Relaxed structures from a DFT study of an ordered monolayer of the carboxylic acid C7H5F9O2 (R-COOH → RCOO* + H*, R = 1H,1H,2H,2H-perfluorohexyl, H* on a surface anion) on bare rutile TiO2(110)

They can include metastable forms, forms that only their symmetry keeps from distorting, and reference structures, such as a clean host or a free molecule. Many lattices were held, and may come from another functional. Learned potentials proposed many of the starting structures, and made any amorphous part.

A slab (14 C, 18 F, 16 H, 43 O and 18 Ti atoms), relaxed in rev-vdW-DF2 with the first 27 atoms held:
109
Lattice="7.142 5.2301 0 -3.8299 5.23 0 0 0 42" pbc="T T F"
H -3.136 5.734 1
H -0.756 7.477 1
H 1.625 9.221 1
H -0.01 4.998 1.433
H 2.371 6.741 1.433
O -1.346 6.812 1.391
H 4.751 8.485 1.433
O 1.035 8.555 1.391
O 3.415 10.299 1.391
O -1.915 2.615 2.001
O 0.466 4.358 2.001
O 2.846 6.102 2.001
Ti 0 0 3.27
Ti 2.381 1.743 3.27
O 0.441 1.895 3.27
Ti -0.725 3.487 3.27
Ti 4.761 3.487 3.27
O 2.821 3.639 3.27
O -1.89 5.078 3.27
Ti 1.656 5.23 3.27
O 5.202 5.382 3.27
O 0.491 6.821 3.27
Ti 4.037 6.973 3.27
O 2.871 8.565 3.27
O -1.915 2.615 4.538
O 0.466 4.358 4.538
O 2.846 6.102 4.538
O -3.803 5.212 5.312
O -1.413 6.962 5.316
O 0.95 8.693 5.318
O 0.047 2.445 6.533
O 2.426 4.192 6.544
O 4.807 5.931 6.533
Ti -2.599 6.099 6.511
Ti 2.134 9.566 6.516
Ti 0.483 4.34 6.575
O -1.459 4.499 6.568
Ti 2.867 6.089 6.588
O 0.923 6.242 6.577
Ti -0.233 7.837 6.593
O 3.304 7.987 6.567
Ti -1.894 2.595 6.672
O -3.818 5.227 7.883
O -1.452 6.965 7.871
O 0.958 8.725 7.875
O 0.486 4.304 8.524
O 2.907 6.081 8.532
O -1.873 2.563 8.559
Ti -3.798 5.193 9.738
Ti -0.604 3.514 9.841
O 2.851 3.612 9.792
O 0.521 6.794 9.778
Ti -1.413 6.946 9.807
Ti 0.959 8.671 9.821
O -1.855 5.056 9.877
Ti 3.989 6.864 9.868
O 2.895 8.535 9.903
O 0.456 1.842 9.98
Ti 1.684 5.195 9.985
O 5.259 5.358 9.986
O 0.485 4.333 11.079
O 2.87 6.073 11.09
O -1.917 2.638 11.233
H -2.43 3.343 11.701
O 4.482 3.282 11.864
O -3.564 4.961 11.935
O -1.173 7.163 11.852
H -1.117 1.819 12.248
C 3.492 2.709 12.435
C 0.076 0.369 12.994
O -0.647 1.453 13.103
H 2.574 5.035 13.246
H 1.239 3.889 13.463
C 3.219 3.05 13.879
C 2.204 4.211 13.882
H -2.436 4.335 14.116
C -3.171 5.132 14.301
H 2.822 2.163 14.391
H 4.15 3.355 14.372
H -2.658 5.986 14.771
H 2.388 8.959 14.836
F 1.137 5.942 15.069
C 1.966 4.839 15.237
C 2.842 9.882 15.228
H 5.89 5.424 15.308
F 0.217 3.307 15.691
F 3.151 5.31 15.766
C 1.294 3.912 16.297
F 2.194 2.934 16.64
F 4.263 8.543 16.589
C 3.365 9.593 16.621
F -3.105 5.461 17.114
F 1.486 8.222 17.069
F -0.276 5.391 17.305
C 0.794 4.598 17.606
C 2.225 9.238 17.623
F 5.249 5.11 17.74
F 1.796 5.375 18.112
F -0.541 2.713 18.284
C 0.35 3.618 18.744
F 3.298 7.594 18.975
C 2.664 8.799 19.054
F 1.413 2.966 19.261
F 0.528 7.831 19.6
F 3.533 9.721 19.565
F -0.234 4.341 19.727
C 1.49 8.652 20.08
F 4.767 4.622 20.362
F 1.98 8.123 21.223

A slab (14 C, 18 F, 16 H, 43 O and 18 Ti atoms), relaxed in rev-vdW-DF2 with the first 27 atoms held:
109
Lattice="7.142 5.2301 0 -3.8299 5.23 0 0 0 42" pbc="T T F"
H -3.136 5.734 1
H -0.756 7.477 1
H 1.625 9.221 1
H -0.01 4.998 1.433
H 2.371 6.741 1.433
O -1.346 6.812 1.391
H 4.751 8.485 1.433
O 1.035 8.555 1.391
O 3.415 10.299 1.391
O -1.915 2.615 2.001
O 0.466 4.358 2.001
O 2.846 6.102 2.001
Ti 0 0 3.27
Ti 2.381 1.743 3.27
O 0.441 1.895 3.27
Ti -0.725 3.487 3.27
Ti 4.761 3.487 3.27
O 2.821 3.639 3.27
O -1.89 5.078 3.27
Ti 1.656 5.23 3.27
O 5.202 5.382 3.27
O 0.491 6.821 3.27
Ti 4.037 6.973 3.27
O 2.871 8.565 3.27
O -1.915 2.615 4.538
O 0.466 4.358 4.538
O 2.846 6.102 4.538
O -3.81 5.225 5.311
O -1.43 6.97 5.316
O 0.942 8.71 5.318
O 4.794 5.933 6.547
O 0.921 6.254 6.546
Ti -0.246 7.838 6.546
O 3.293 7.99 6.546
Ti 2.146 9.584 6.525
O 0.042 2.458 6.558
Ti -1.908 2.606 6.641
O 2.423 4.201 6.557
Ti 0.472 4.36 6.585
O -1.464 4.508 6.56
Ti -2.623 6.105 6.553
Ti 2.859 6.092 6.601
O -1.425 6.97 7.869
O 0.959 8.701 7.901
O 3.316 10.446 7.859
O 0.491 4.391 8.524
O 2.853 6.119 8.549
O 5.209 7.819 8.535
O 0.429 1.901 9.751
Ti -0.645 3.513 9.812
O -1.882 5.066 9.783
Ti -3.81 5.232 9.773
Ti -1.418 6.944 9.8
Ti 0.944 8.724 9.794
O 2.838 3.629 9.885
O 5.218 5.391 9.904
O 0.48 6.832 9.946
Ti 3.987 6.917 9.856
O 2.893 8.591 9.937
Ti 1.655 5.182 9.991
O 0.446 4.329 11.068
O 2.845 6.126 11.115
O -1.905 2.648 11.16
O 2.037 1.652 11.839
H -2.312 3.25 11.816
O 0.227 0.292 11.856
O 4.741 3.52 11.909
C 0.925 1.248 12.336
H 2.155 6.677 12.278
H 0.169 3.044 13.019
C 0.971 8.103 12.976
O 1.649 7 13.144
H 5.566 6.356 13.401
C 0.384 2.062 13.483
H 3.193 3.926 13.848
C -0.857 1.482 14.155
H 1.183 2.25 14.21
F -2.294 3.401 14.211
C 4.091 3.394 14.196
H 4.753 4.157 14.641
H 6.563 5.86 14.796
H -0.721 6.774 14.803
C -1.543 2.533 15.009
C -0.07 7.551 15.236
F 3.67 6.452 15.397
H 0.838 7.044 15.592
F -0.626 3.321 15.668
F 2.063 3.807 16.023
C 4.643 7.15 16.073
F 3.04 8.887 16.348
C 3.068 2.948 16.433
F 1.399 1.292 16.694
F 5.371 6.262 16.82
C 3.938 8.131 17.059
F 3.965 3.71 17.155
C 2.42 1.902 17.391
F -2.287 3.73 17.63
F -0.473 6.181 17.686
F 2.305 6.508 17.758
C 3.163 7.442 18.231
F 0.96 3.462 18.462
C 1.841 2.454 18.732
F 2.461 8.383 18.898
F -0.002 0.925 18.994
F 4.019 6.852 19.09
F 2.868 2.95 19.483
C 1.09 1.409 19.622
F -1.928 5.61 19.951
F 0.692 2.025 20.759

A slab (14 C, 18 F, 16 H, 43 O and 18 Ti atoms), relaxed in rev-vdW-DF2 with the first 27 atoms held:
109
Lattice="-8.5913 1.7433 0 1.4492 -6.9734 0 0 0 42" pbc="T T F"
H -6.449 -4.726 1
H -4.068 -2.983 1
H -1.687 -1.239 1
H -3.322 -5.462 1.433
H -0.941 -3.719 1.433
O -4.658 -3.648 1.391
O -2.277 -1.905 1.391
H -7.152 -0.232 1.433
O -8.488 1.582 1.391
O -0.466 -4.358 2.001
O -6.676 -0.872 2.001
O -4.296 0.872 2.001
O -5.202 -5.382 3.27
Ti -1.656 -5.23 3.27
O -2.821 -3.639 3.27
Ti -4.761 -3.487 3.27
Ti 0.725 -3.487 3.27
O -6.701 -3.335 3.27
O -0.441 -1.895 3.27
Ti -2.381 -1.743 3.27
O -4.321 -1.591 3.27
Ti -5.486 0 3.27
Ti 0 0 3.27
O -1.94 0.152 3.27
O -0.466 -4.358 4.538
O -6.676 -0.872 4.538
O -4.296 0.872 4.538
O -4.739 -3.49 5.303
O -2.361 -1.753 5.315
O -8.573 1.732 5.304
O -0.888 -6.257 6.549
Ti -5.924 -4.354 6.508
O -4.724 -1.032 6.55
Ti -0.451 -4.356 6.575
O -2.396 -4.218 6.55
O -7.108 -2.777 6.554
Ti -3.528 -2.616 6.575
O -0.009 -2.472 6.551
Ti -6.662 -0.877 6.619
Ti -1.178 -0.874 6.559
Ti -4.285 0.852 6.575
O -6.215 1.014 6.556
O -4.745 -3.503 7.848
O -2.365 -1.742 7.882
O -8.568 1.725 7.852
O -0.482 -4.332 8.544
O -4.268 0.853 8.546
O -6.667 -0.876 8.552
Ti -1.667 -5.217 9.719
O -5.171 -5.406 9.801
Ti -7.12 -5.227 9.761
Ti -4.752 -3.485 9.771
O -6.703 -3.331 9.754
O -2.817 -3.652 9.881
O -0.423 -1.896 9.912
Ti -7.794 -1.699 9.909
Ti -2.372 -1.733 9.882
O -4.323 -1.617 9.85
O -1.902 0.16 9.874
Ti -5.511 -0.022 9.979
O -6.653 -0.902 11.108
O -4.243 0.856 11.142
O -0.446 -4.414 11.157
H -0.127 -5.037 11.841
O -6.896 -4.945 11.837
O -5.032 -3.654 11.808
O -2.44 -1.706 11.81
H -3.74 0.509 11.98
C -5.976 -4.26 12.414
C -2.286 -1.06 12.922
O -2.817 0.054 13.148
H -0.387 -1.725 13.499
C -6.029 -4.165 13.921
H -1.683 -2.845 13.883
H -5.558 -2.05 13.945
C -1.41 -1.778 13.915
H -7.088 -4.098 14.214
H -5.651 -5.122 14.321
H -4.162 -3.092 14.262
C -5.238 -2.972 14.459
C -1.462 -1.236 15.339
H -1.179 -0.175 15.388
H -2.476 -1.315 15.757
F -7.794 -0.091 15.767
C -5.443 -2.691 15.94
F -0.75 -3.38 16.099
C -0.505 -2.027 16.208
F -5.056 -1.384 16.186
F -6.775 -2.802 16.276
F -3.307 -3.468 16.559
F -4.978 -4.898 16.7
C -4.626 -3.592 16.914
C -0.566 -1.622 17.712
F -0.193 -0.308 17.789
F -1.867 -1.7 18.129
C -4.76 -3.285 18.444
F -6.977 -0.561 18.354
F -0.016 -3.779 18.601
C 0.306 -2.457 18.7
F -4.384 -1.996 18.681
F -6.062 -3.43 18.821
F -2.608 -4.215 19.031
F -4.361 -5.472 19.361
C -3.908 -4.203 19.386
C 0.145 -2.07 20.212
F -8.337 1.005 20.408
F -4.014 -3.729 20.649
F -1.056 -2.474 20.682
F -7.476 -0.953 20.917

A slab (7 C, 9 F, 9 H, 28 O and 12 Ti atoms), relaxed in rev-vdW-DF2 with the first 18 atoms held:
65
Lattice="4.7614 3.4867 0 -3.8299 5.23 0 0 0 42" pbc="T T F"
H -3.136 5.734 1
H -0.756 7.477 1
H -0.01 4.998 1.433
H 2.371 6.741 1.433
O -1.346 6.812 1.391
O 1.035 8.555 1.391
O -1.915 2.615 2.001
O 0.466 4.358 2.001
Ti 0 0 3.27
Ti 2.381 1.743 3.27
O 0.441 1.895 3.27
Ti -0.725 3.487 3.27
O 2.821 3.639 3.27
O -1.89 5.078 3.27
Ti 1.656 5.23 3.27
O 0.491 6.821 3.27
O -1.915 2.615 4.538
O 0.466 4.358 4.538
O -3.815 5.213 5.313
O -1.418 6.965 5.313
O 0.036 2.447 6.534
Ti -1.896 2.603 6.541
Ti -2.611 6.095 6.535
O 2.427 4.198 6.563
O -1.464 4.498 6.551
O 0.925 6.246 6.578
Ti -0.231 7.839 6.554
Ti 0.478 4.343 6.675
O -3.798 5.229 7.877
O -1.456 6.965 7.868
O -1.858 2.616 8.54
O 0.455 4.322 8.555
Ti -0.001 0.022 9.799
O 2.836 3.64 9.772
Ti 1.716 5.27 9.819
O 0.499 6.783 9.773
Ti -1.422 6.968 9.791
Ti -0.786 3.456 9.944
O -1.863 5.079 9.933
O 0.468 1.869 9.975
O 2.833 6.069 11.067
O 0.525 4.332 11.197
H 0.977 3.755 11.846
O -1.161 7.174 11.846
O 0.736 8.408 11.824
C -0.075 7.597 12.384
H -2.401 3.425 13.13
C 0.279 7.055 13.745
H -0.069 6.01 13.767
C 1.781 7.159 14.034
H -2.704 4.691 14.343
F -0.317 2.584 14.404
H -0.312 7.6 14.498
F 1.978 4.877 14.676
C 2.182 6.183 15.114
C -1.08 2.82 15.525
F -0.859 4.111 15.93
F 1.718 1.697 15.971
F 1.414 6.345 16.249
F 3.988 4.054 16.269
C -0.581 1.868 16.658
C 0.931 1.995 17.035
F 1.229 3.237 17.467
F -1.296 2.1 17.793
F 1.202 1.113 18.022

A slab (7 C, 9 F, 9 H, 28 O and 12 Ti atoms), relaxed in rev-vdW-DF2 with the first 18 atoms held:
65
Lattice="-6.2106 3.4867 0 -4.7614 -3.4867 0 0 0 42" pbc="T T F"
H -10.278 0.504 1
H -7.898 2.247 1
H -7.152 -0.232 1.433
H -4.771 1.511 1.433
O -8.488 1.582 1.391
O -6.107 3.325 1.391
O -6.676 -0.872 2.001
O -4.296 0.872 2.001
Ti -2.381 -1.743 3.27
O -4.321 -1.591 3.27
O -9.032 -0.152 3.27
Ti -5.486 0 3.27
Ti 0 0 3.27
O -1.94 0.152 3.27
O -6.651 1.591 3.27
Ti -3.105 1.743 3.27
O -6.676 -0.872 4.538
O -4.296 0.872 4.538
O -8.57 1.727 5.315
O -6.18 3.47 5.314
O -4.719 -1.042 6.548
Ti -6.657 -0.887 6.539
O -2.335 0.708 6.543
Ti -7.371 2.604 6.534
O -8.593 -0.727 6.571
Ti -9.756 0.857 6.559
O -6.223 1.005 6.567
Ti -4.275 0.853 6.676
O -8.568 1.742 7.873
O -6.204 3.478 7.878
O -6.644 -0.909 8.539
O -4.27 0.857 8.554
Ti -2.388 -1.727 9.785
O -4.302 -1.592 9.8
O -9.007 -0.187 9.789
Ti -6.188 3.453 9.813
Ti -7.81 -1.693 9.863
Ti -5.526 -0.059 9.902
O -6.621 1.584 9.908
O -1.912 0.114 9.962
O -6.662 -0.889 11.07
O -4.254 0.835 11.197
O -8.821 1.503 11.836
O -10.611 0.117 11.851
H -3.801 0.275 11.86
C -9.569 0.621 12.39
H -7.065 0.137 13.177
C -9.161 0.097 13.744
H -4.6 2.501 13.73
C -7.687 0.388 14.052
H -7.529 1.452 14.283
F -4.95 -0.39 14.501
H -9.829 0.527 14.508
F -7.316 -1.801 14.899
C -7.215 -0.453 15.214
C -5.733 -0.183 15.618
F -5.625 1.136 15.974
F -2.832 -0.86 16.161
F -8 -0.243 16.33
F -5.159 -2.369 16.392
C -5.15 -1.054 16.778
C -3.682 -0.723 17.207
F -3.584 0.531 17.691
F -5.929 -0.913 17.887
F -3.313 -1.592 18.173

A slab (7 C, 9 F, 9 H, 28 O and 12 Ti atoms), relaxed in rev-vdW-DF2 with the first 18 atoms held:
65
Lattice="4.7614 3.4867 0 -3.8299 5.23 0 0 0 42" pbc="T T F"
H -3.136 5.734 1
H -0.756 7.477 1
H -0.01 4.998 1.433
H 2.371 6.741 1.433
O -1.346 6.812 1.391
O 1.035 8.555 1.391
O -1.915 2.615 2.001
O 0.466 4.358 2.001
Ti 0 0 3.27
Ti 2.381 1.743 3.27
O 0.441 1.895 3.27
Ti -0.725 3.487 3.27
O 2.821 3.639 3.27
O -1.89 5.078 3.27
Ti 1.656 5.23 3.27
O 0.491 6.821 3.27
O -1.915 2.615 4.538
O 0.466 4.358 4.538
O -3.816 5.214 5.314
O -1.423 6.971 5.313
O 0.045 2.457 6.541
Ti 0.477 4.349 6.54
O -1.457 4.507 6.548
Ti -2.617 6.098 6.536
O 2.416 4.193 6.568
O 0.915 6.244 6.574
Ti -0.24 7.84 6.551
Ti -1.898 2.611 6.681
O -3.805 5.243 7.866
O -1.443 6.95 7.879
O 0.447 4.327 8.541
O -1.879 2.636 8.554
Ti 2.364 1.768 9.806
O 2.818 3.641 9.759
Ti 1.601 5.2 9.829
O 0.53 6.821 9.793
Ti 0.932 8.707 9.779
Ti -0.671 3.556 9.943
O -1.899 5.068 9.95
O 0.461 1.878 9.962
O 0.504 4.377 11.069
O 2.876 6.032 11.2
O 4.461 3.325 11.841
H 3.327 5.386 11.785
O -1.118 7.117 11.833
C -0.123 7.68 12.4
H -2.456 3.75 13.231
C 0.205 7.26 13.809
H -0.116 6.213 13.914
C 1.698 7.432 14.129
H 3.414 2.625 14.498
F -0.386 2.875 14.461
H -2.839 4.969 14.464
F 1.936 5.15 14.76
C 2.125 6.456 15.2
C -1.135 3.106 15.593
F 1.675 2.009 16.005
F -0.918 4.399 15.995
F 3.959 4.343 16.332
F 1.363 6.606 16.342
C -0.616 2.158 16.72
C 0.899 2.299 17.08
F 1.19 3.543 17.508
F -1.321 2.384 17.863
F 1.192 1.419 18.062

A slab (14 C, 18 F, 20 H, 69 O and 30 Ti atoms), relaxed in rev-vdW-DF2 with the first 45 atoms held:
151
Lattice="-13.3526 -1.7434 0 1.4492 -6.9734 0 0 0 42" pbc="T T F"
H -11.21 -8.213 1
H -8.829 -6.47 1
H -6.449 -4.726 1
H -4.068 -2.983 1
H -1.687 -1.239 1
H -5.703 -7.205 1.433
O -9.419 -7.135 1.391
H -3.322 -5.462 1.433
O -7.039 -5.392 1.391
H -11.913 -3.719 1.433
H -0.941 -3.719 1.433
O -4.658 -3.648 1.391
H -9.533 -1.975 1.433
O -13.249 -1.905 1.391
O -2.277 -1.905 1.391
O -2.846 -6.102 2.001
O -11.438 -4.358 2.001
O -0.466 -4.358 2.001
O -9.057 -2.615 2.001
O -6.676 -0.872 2.001
O -7.583 -7.125 3.27
Ti -9.523 -6.973 3.27
Ti -4.037 -6.973 3.27
O -11.463 -6.822 3.27
O -0.491 -6.821 3.27
O -5.202 -5.382 3.27
Ti -7.142 -5.23 3.27
Ti -1.656 -5.23 3.27
O -9.082 -5.078 3.27
O -2.821 -3.639 3.27
Ti -10.247 -3.487 3.27
Ti -4.761 -3.487 3.27
Ti 0.725 -3.487 3.27
O -6.701 -3.335 3.27
O -11.413 -1.895 3.27
O -0.441 -1.895 3.27
Ti -7.867 -1.743 3.27
Ti -2.381 -1.743 3.27
O -4.321 -1.591 3.27
Ti 0 0 3.27
O -2.846 -6.102 4.538
O -11.438 -4.358 4.538
O -0.466 -4.358 4.538
O -9.057 -2.615 4.538
O -6.676 -0.872 4.538
O -9.516 -7.001 5.306
O -7.115 -5.245 5.304
O -4.72 -3.484 5.315
O -13.322 -1.752 5.32
O -2.37 -1.757 5.326
O -11.856 -6.267 6.548
Ti -8.342 -6.13 6.467
O -9.474 -4.527 6.517
Ti -5.886 -4.33 6.484
O -7.101 -2.783 6.537
Ti -1.184 -0.884 6.511
Ti -10.703 -7.881 6.595
Ti -5.216 -7.841 6.624
O -7.165 -7.709 6.552
O -0.887 -6.259 6.553
O -4.781 -5.96 6.558
Ti -11.427 -4.386 6.586
Ti -0.457 -4.37 6.623
O -2.39 -4.207 6.577
Ti -9.028 -2.631 6.589
Ti -3.538 -2.605 6.636
O -10.981 -2.472 6.578
O 0.001 -2.466 6.565
O -4.727 -1.04 6.578
Ti -2.832 -6.107 6.667
O -7.135 -5.241 7.85
O -9.488 -6.959 7.874
O -4.77 -3.514 7.881
O -13.345 -1.743 7.882
O -2.343 -1.744 7.883
O -5.262 -7.847 8.545
O -2.832 -6.1 8.548
O -11.377 -4.407 8.539
O -0.434 -4.365 8.548
O -9.002 -2.679 8.544
Ti -7.132 -5.234 9.633
Ti -10.201 -3.533 9.719
O -11.363 -1.933 9.731
Ti -9.486 -7.025 9.8
O -2.814 -3.654 9.833
Ti -13.323 -1.788 9.8
Ti -2.375 -1.743 9.847
O -4.308 -1.6 9.764
O -11.415 -6.827 9.889
O -0.441 -6.846 9.936
Ti 0.669 -3.601 9.92
Ti -4.734 -3.499 9.86
O -0.421 -1.898 9.94
O -7.556 -7.103 9.989
Ti -3.992 -6.958 9.968
O -5.226 -5.376 9.97
Ti -1.664 -5.253 10.01
O -9.046 -5.099 9.981
O -6.71 -3.383 9.978
Ti -7.742 -1.7 9.956
O -2.83 -6.128 11.119
O -0.445 -4.371 11.113
O -6.611 -0.912 11.101
O -11.446 -4.309 11.164
O -9.096 -2.585 11.162
H -11.935 -3.664 11.718
H -9.537 -1.973 11.786
O -11.518 -8.652 11.865
O -9.679 -7.324 11.87
O -4.53 -3.185 11.87
O -2.692 -1.867 11.856
C -3.694 -2.404 12.446
C -10.671 -7.888 12.451
F -5.654 -5.803 13.015
H -11.642 -5.62 13.244
H -5.801 -1.059 13.21
H -3.001 -6.902 13.407
F -8.131 -5.115 13.527
H 0.424 -5.048 13.604
C -4.936 -0.815 13.847
C -10.904 -7.565 13.904
C -11.943 -6.425 13.933
C -3.965 -2.013 13.876
F -6.661 -7.433 14.142
C -6.127 -6.173 14.241
H -11.291 -8.446 14.43
H -9.96 -7.237 14.361
H -4.426 -2.858 14.402
F 0.217 -2.187 14.357
H -3.021 -1.736 14.361
C -7.298 -5.205 14.594
F -6.826 -3.971 14.876
F -4.165 -5.07 14.996
C -4.001 -7.428 15.217
C -4.937 -6.176 15.258
C -12.063 -5.827 15.315
F -1.059 -3.723 15.32
C 0.129 -3.05 15.428
F -8.005 -5.662 15.648
F -10.893 -5.175 15.664
F -6.143 -1.5 15.791
F -1.552 -0.682 15.924
F -2.961 -7.13 16.082
F -12.277 -6.804 16.263
F -5.444 -6.048 16.521
F -12.245 -2.989 16.637
C 0.12 -2.187 16.734
C -1.213 -1.423 17.011
F -2.22 -2.274 17.292
F 0.369 -2.98 17.814
F -1.04 -0.595 18.061

A slab (10 H, 65 O and 30 Ti atoms), relaxed in rev-vdW-DF2 with the first 45 atoms held:
105
Lattice="-13.3526 -1.7434 0 1.4492 -6.9734 0 0 0 42" pbc="T T F"
H -11.21 -8.213 1
H -8.829 -6.469 1
H -6.449 -4.726 1
H -4.068 -2.983 1
H -1.687 -1.239 1
H -5.703 -7.205 1.433
O -9.419 -7.135 1.391
H -3.322 -5.462 1.433
O -7.039 -5.392 1.391
H -11.913 -3.719 1.433
H -0.941 -3.719 1.433
O -4.658 -3.648 1.391
H -9.533 -1.975 1.433
O -13.249 -1.905 1.391
O -2.277 -1.905 1.391
O -2.846 -6.102 2.001
O -11.438 -4.358 2.001
O -0.466 -4.358 2.001
O -9.057 -2.615 2.001
O -6.676 -0.872 2.001
O -7.583 -7.125 3.27
Ti -9.523 -6.973 3.27
Ti -4.037 -6.973 3.27
O -11.463 -6.821 3.27
O -0.491 -6.821 3.27
O -5.202 -5.382 3.27
Ti -7.142 -5.23 3.27
Ti -1.656 -5.23 3.27
O -9.082 -5.078 3.27
O -2.821 -3.639 3.27
Ti -10.247 -3.487 3.27
Ti -4.761 -3.487 3.27
Ti 0.725 -3.487 3.27
O -6.701 -3.335 3.27
O -11.413 -1.895 3.27
O -0.441 -1.895 3.27
Ti -7.867 -1.743 3.27
Ti -2.381 -1.743 3.27
O -4.321 -1.591 3.27
Ti 0 0 3.27
O -2.846 -6.102 4.538
O -11.438 -4.358 4.538
O -0.466 -4.358 4.538
O -9.057 -2.615 4.538
O -6.676 -0.872 4.538
O -9.503 -6.984 5.325
O -7.123 -5.241 5.325
O -4.742 -3.497 5.324
O -13.333 -1.754 5.325
O -2.361 -1.754 5.325
Ti -10.69 -7.858 6.495
Ti -8.309 -6.115 6.495
Ti -5.928 -4.372 6.494
Ti -3.549 -2.626 6.495
Ti -1.169 -0.882 6.495
O -7.166 -7.686 6.593
O -11.854 -6.279 6.58
O -0.882 -6.279 6.58
O -4.785 -5.942 6.592
O -9.472 -4.535 6.579
O -2.405 -4.199 6.592
O -7.091 -2.792 6.579
O -10.996 -2.455 6.592
O -0.024 -2.456 6.593
O -4.711 -1.049 6.58
Ti -2.833 -6.116 6.725
Ti -11.423 -4.376 6.723
Ti -0.451 -4.372 6.724
Ti -9.043 -2.632 6.724
Ti -6.662 -0.89 6.724
O -9.511 -6.977 7.886
O -7.13 -5.234 7.886
O -4.749 -3.492 7.886
O -13.341 -1.747 7.886
O -2.369 -1.748 7.886
O -2.829 -6.115 8.58
O -11.42 -4.373 8.58
O -0.449 -4.373 8.581
O -9.04 -2.63 8.58
O -6.66 -0.886 8.58
Ti -9.509 -6.985 9.693
Ti -7.128 -5.239 9.693
Ti -4.748 -3.496 9.693
Ti -13.339 -1.754 9.693
Ti -2.368 -1.752 9.693
O -7.596 -7.099 10.021
O -11.42 -6.871 10.03
O -0.448 -6.87 10.029
O -5.216 -5.355 10.022
O -9.039 -5.128 10.03
O -2.835 -3.611 10.022
O -6.659 -3.384 10.028
O -11.425 -1.868 10.02
O -0.454 -1.868 10.02
O -4.278 -1.64 10.028
Ti -4.025 -6.984 10.082
Ti -12.615 -5.242 10.082
Ti -1.644 -5.241 10.081
Ti -10.234 -3.501 10.08
Ti -7.855 -1.754 10.081
O -2.834 -6.111 11.161
O -11.426 -4.368 11.16
O -0.453 -4.368 11.161
O -9.045 -2.625 11.16
O -6.664 -0.881 11.161

A slab (14 C, 18 F, 20 H, 69 O and 30 Ti atoms), relaxed in rev-vdW-DF2 with the first 45 atoms held:
151
Lattice="3.3121 10.4601 0 -8.5913 1.7433 0 0 0 42" pbc="T T F"
H -7.898 2.247 1
H -5.517 3.991 1
H -3.136 5.734 1
H -0.756 7.477 1
H 1.625 9.221 1
H -4.771 1.511 1.433
O -6.107 3.325 1.391
H -2.391 3.255 1.433
H -0.01 4.998 1.433
O -3.727 5.068 1.391
O -1.346 6.812 1.391
H -6.221 8.485 1.433
O 1.035 8.555 1.391
H -3.84 10.228 1.433
O -5.176 12.042 1.391
O -4.296 0.872 2.001
O -1.915 2.615 2.001
O 0.466 4.358 2.001
O -5.745 7.845 2.001
O -3.364 9.588 2.001
Ti 0 0 3.27
O -6.651 1.591 3.27
Ti -3.105 1.743 3.27
O 0.441 1.895 3.27
O -4.271 3.335 3.27
Ti -6.211 3.487 3.27
Ti -0.725 3.487 3.27
O -1.89 5.078 3.27
Ti -3.83 5.23 3.27
Ti 1.656 5.23 3.27
O -5.77 5.382 3.27
O 0.491 6.821 3.27
Ti -1.449 6.973 3.27
O -3.389 7.125 3.27
Ti -4.555 8.717 3.27
Ti 0.931 8.717 3.27
O -1.008 8.869 3.27
O -5.72 10.308 3.27
Ti -2.174 10.46 3.27
O 1.372 10.612 3.27
O -4.296 0.872 4.538
O -1.915 2.615 4.538
O 0.466 4.358 4.538
O -5.745 7.845 4.538
O -3.364 9.588 4.538
O -8.563 1.743 5.323
O -6.213 3.461 5.308
O -3.81 5.225 5.301
O -1.414 6.981 5.309
O 0.936 8.711 5.32
O -3.843 2.77 6.542
Ti -5.037 4.33 6.459
O -1.462 4.51 6.539
O -6.171 5.937 6.53
Ti -2.585 6.129 6.484
O -3.791 7.679 6.533
Ti 2.139 9.589 6.514
O -2.333 0.718 6.565
O 0.04 2.454 6.575
Ti -7.406 2.593 6.613
Ti -1.919 2.617 6.634
Ti 0.474 4.345 6.582
O 0.919 6.254 6.562
Ti -5.719 7.842 6.586
Ti -0.22 7.847 6.601
O -1.412 9.426 6.583
Ti -3.348 9.59 6.636
O -5.299 9.728 6.551
O -2.913 11.479 6.582
Ti -0.965 11.324 6.674
O -3.813 5.219 7.847
O -6.17 3.504 7.868
O -1.462 6.95 7.872
O 0.965 8.709 7.875
O -5.266 12.176 7.883
O 0.47 4.377 8.527
O -5.698 7.803 8.54
O -3.395 9.561 8.549
O -4.259 0.91 8.557
O -1.944 2.652 8.557
Ti -3.83 5.239 9.632
Ti -6.93 6.983 9.695
O -6.617 1.614 9.819
Ti -8.572 1.739 9.837
O 0.438 1.904 9.767
Ti -6.216 3.492 9.793
O 0.493 6.787 9.801
Ti -1.426 6.965 9.828
Ti 0.941 8.739 9.8
O -0.998 8.863 9.763
Ti -0.818 3.42 9.926
O -5.734 5.396 9.934
O 1.404 10.596 9.928
Ti -3.135 1.746 10.04
O -4.27 3.385 10.027
O -1.901 5.091 9.982
O -3.396 7.085 9.983
Ti -4.437 8.772 9.975
O -5.722 10.312 9.961
Ti -2.128 10.475 9.965
O -1.861 2.579 11.124
O 0.524 4.338 11.134
O -3.327 9.603 11.113
O -0.969 11.286 11.125
O -5.788 7.858 11.159
H 1.021 3.773 11.759
H -6.237 8.388 11.847
O 0.66 8.517 11.822
O -8.281 1.942 11.873
O -6.573 3.432 11.857
O -1.229 7.269 11.863
C -0.364 8.021 12.415
C -7.412 2.673 12.455
F -4.757 1.98 13.616
F -3.621 4.41 13.637
F -0.879 4.122 13.679
H -1.202 9.344 13.794
C -0.585 8.429 13.851
H 1.368 9.351 13.921
C -7.406 2.657 13.971
H -6.17 4.441 14.034
F 1.397 6.51 14.038
F -5.062 9.991 14.21
H 0.19 1.26 14.295
H -7.34 1.606 14.289
H -1.185 7.664 14.363
F -2.205 1.968 14.557
C -6.315 3.514 14.61
F -4.424 7.552 14.62
C 0.717 8.76 14.582
C -4.985 2.787 14.704
C -3.783 3.764 14.835
C -1.186 4.062 14.988
C 1.44 7.5 15.022
C -2.417 3.132 15.246
C -5.649 9.469 15.335
F -1.431 5.309 15.446
H 0.521 9.349 15.491
H -6.593 3.8 15.634
F -0.11 3.565 15.654
F -4.973 1.949 15.816
F -4.101 4.702 15.787
C -4.805 8.214 15.75
F -2.83 9.571 15.941
F 0.828 6.97 16.137
F -5.57 10.41 16.335
F -5.542 7.365 16.523
F -2.444 2.846 16.58
F -2.714 7.487 16.631
C -3.514 8.574 16.558
F -3.82 8.964 17.812
